Simulation summary

Calculations on rhombohedral Ca<sub>4</sub>Ag<sub>2</sub>AuBi (R-3m) with vdW-DF-cx yield a density of states N(E) averaged over approximately E<sub>F</sub> ± 0.4 eV of 0.520 states/eV per atom.
Calculations on Mg3La3Pt2Pd (P-62m) with r2SCAN+SOC yield a calculated band gap of 0.0 eV.
With PBEsol, we obtain for the Rh<sub>Al</sub><sup>×</sup> defect (8-fold site) in tetragonal Rh<sub>3</sub>NiAl<sub>4</sub> (P4/mmm) (relative to the pure elements, supercell of 32 atoms) a defect formation energy of 3.0 eV.
Calculations on the orthorhombic Au<sub>2</sub>Ag<sub>6</sub>Sb(010) surface (Immm) (17.4 Å slab) with PBEsol yield a specific surface energy of 1.0 J m⁻².